Simulation summary

Ba4Bi3 [I-43d, cubic], at the r2SCAN equilibrium geometry / PBEsol + Boltzmann transport with a constant mean free path (remark: not checked against measurements; without dispersion, so weakly bound layers or chains may lie too far apart) / three-axis-averaged transverse orbital Δρ/ρ(0) at Bℓ = 100 T nm (ℓ the mean free path) 1.6 % / three-axis-averaged transverse orbital Δρ/ρ(0) at Bℓ = 1000 T nm (ℓ the mean free path) 30 % / longitudinal orbital MR ratio [ρ(B) − ρ(0)]/ρ(0) at Bℓ = 100 T nm, three-axis mean 0.80 % / longitudinal orbital MR ratio [ρ(B) − ρ(0)]/ρ(0) at Bℓ = 1000 T nm, three-axis mean 9.4 %
Ti(C6H6) adsorbed on N/Ti-terminated TiN(100) / rev-vdW-DF2 (remark: this method missed its lab check) / E_form (ref. Ti(s), CH4(g), H2(g)) 6.15 eV
antipolar orthorhombic (Pbca) HfO2 co-doped with 12.5 cat.% Y and 12.5 cat.% Ta, cell and ions relaxed to zero stress, single Hf24Y4Ta4O64 SQS cell / r2SCAN+rVV10 (remark: not checked against measurements) / energy relative to the polar orthorhombic Pca2_1 phase -16.1 meV per formula unit
the reaction Mo(PhEt)2* → Mo(PhEt)* + PhEt* on Mo(321), PhEt: ethylbenzene / optB88-vdW//rev-vdW-DF2 (remark: this method puts whole depositions too far uphill) / reaction energy at infinite separation of the adsorbed species -0.36 eV
low-density a-InGaZnO4 (ρ = 5.53 g/cm³), O atom (bonded to 1 Ga and 2 Zn; 3.14 Å from the defect) at interstitial H (charge -1; as a hydroxyl; nearest metals Zn at 2.4 Å, Zn at 2.5 Å, Zn at 2.6 Å, In at 3.3 Å and Ga at 3.4 Å) / r²SCAN (remark: such values missed their lab check; a learned potential made the glass; it may ionize in a larger cell; metals trap two of the electrons, and in HSE06 such forms are almost never as stable as charge +1; includes a lasting rearrangement of the glass; the sign means little, as η is near 1) / ¹⁷O quadrupolar coupling constant C_Q -4.79 MHz / EFG tensor asymmetry 0.91
amorphous ternary oxide containing indium and gallium in a mole ratio of 3 to 1, Ga atom (bonded to 4 O at 1.78 to 1.88 Å), non-defective cell, melt-quench realization 3 / LAK on r2SCAN geometries (remark: such values missed their lab check; a learned potential made the glass; the sign means little, as η is near 1) / NQCC C_Q for Ga-71 18.4 MHz
amorphous HfO2 with 6.7 OH per nm², reaction Ru(tmm)(CO)3 → Ru(tmm)(CO)2* + CO (Ru(tmm)(CO)3 = tricarbonyl(trimethylenemethane)ruthenium) at a full inhibitor layer of acetylacetone (enol) (bound by Hacac + OH* → C5H7O2* + H2O; 3.3 per nm²), less one molecule per cell,, 1.19 nm² cell, gas at 10 Pa / transition-state theory on r2SCAN+rVV10 (remark: not checked against measurements; from a constrained structure, not a true saddle; one patch of a glass that a learned potential made; with estimated vibrations) / log₁₀ of the Arrhenius prefactor for the surface reaction starting from the adsorbed state, in s⁻¹, at 250 °C 13.2 / log k (base 10, k in s⁻¹) for the surface reaction from the adsorbed state at 250 °C -8.2
O vacancy near the amorphous Al2O3/amorphous InGa3Zn2O8 interface, 0.7 Å into the amorphous Al2O3 from interface 1, total charge 0, reaction: the O vacancy + H2 → 2 H on its cations / r²SCAN (remark: one path at one site in one model; the reactants have a lower arrangement; only H's modes are counted; not checked against measurements) / forward-barrier shift from zero-point motion with hydrogen -0.023 eV / change in forward barrier height due to zero-point energy, deuterated -0.016 eV / zero-point energy correction to the reverse barrier for hydrogen -0.049 eV / zero-point energy correction to the reverse barrier for deuterium -0.035 eV / zero-point energy correction to the reaction energy, with hydrogen 0.026 eV / reaction-energy shift from zero-point motion for ²H 0.019 eV
polar orthorhombic (Pca21) HfO2 with Eu on 12.5% of the cation sites and compensating vacancies on 3.12% of the O sites, stress-free, one Hf28Eu4O62 SQS, monodomain, 1 = long axis, 3 = polarization direction with fluorite as the nonpolar reference / PBEsol (remark: not checked against measurements) / elastic constant C44 74 GPa / elastic constant C55 53 GPa / elastic constant C66 99 GPa
amorphous SiO2 with 4.1 OH per nm², carrying the product of Mo(CO)6 → Mo(CO)5* + CO, reaction Mo(CO)5* + H2 → Mo(CO)5(H2) (which leaves the surface), 1.45 nm² cell, gas at 10 Pa / transition-state theory on HSE06-D3(BJ)//r2SCAN+rVV10 (remark: not checked against measurements; one patch of a glass that a learned potential made; the slab has a lower form) / base-10 logarithm of the per-site net rate in s⁻¹ at 150 °C, assuming no competing reactions -1.3 / base-10 logarithm of the per-site net rate in s⁻¹ at 250 °C, assuming no competing reactions 0.5 / base-10 logarithm of the per-site net rate in s⁻¹ at 350 °C, assuming no competing reactions 1.3 / base-10 logarithm of the per-site net rate in s⁻¹ at 450 °C, assuming no competing reactions 1.8
α-Al2O3, substitutional molybdenum on the aluminum site (MoAl) / r²SCAN / Mo–O nearest-neighbour bond length for charge +3 1.83 Å / magnitude of the Mo displacement from its lattice site for defect charge +3 0.00 Å / Mo–O nearest-neighbour bond length for charge +2 1.83 Å / magnitude of the Mo displacement from its lattice site for defect charge +2 0.04 Å / Mo–O nearest-neighbour bond length for charge +1 1.96 Å / magnitude of the Mo displacement from its lattice site for defect charge +1 0.03 Å
the aqueous cleavage of the Si-O bond of Si(C(CH3)3)(OH)2-OSiH3 (a cluster model of a low-k film or a silane's monolayer) by OH⁻, 3 further explicit waters, etchant at 1 mol/L, associative path / ωB97M-V/C-PCM//B3LYP-D4 (remark: this method missed its lab check; the change with temperature is unreliable) / log10 of the Eyring rate constant per bond (s⁻¹) at 80 °C and 1 M etchant 2.1